First-principles data

Calculations on La5Ni6In11 (Cmmm) with DFT-r2SCAN (remark: without LO-TO splitting) yield a highest zone-center phonon of 218 cm-1.
Calculations on trigonal KSrBiCl6 (P-31c) with r2SCAN+rVV10 (remark: without LO-TO splitting) yield a highest zone-center phonon of 249 cm-1.
With DFT-r2SCAN, we obtain for hexagonal ZnWN2 (P63mc) (remark: without LO-TO splitting) a highest zone-center phonon of 873 cm-1.
With DFT-r2SCAN, we obtain for orthorhombic GeRuS (Pmn21) (remark: without LO-TO splitting) a highest zone-center phonon of 431 cm-1.